{"compound": "Sc2S3", "space_group": "C2/m", "method": "r²SCAN shifted to the HSE06 gap", "static refractive index n(0)": 2.61, "high-frequency relative permittivity": 6.84, "n at 589 nm": 2.87, "birefringence in the long-wavelength limit": 0.045, "Δn at 589 nm": 0.051, "photon energy at which the direct absorption coefficient reaches 1 μm⁻¹ [eV]": 2.89}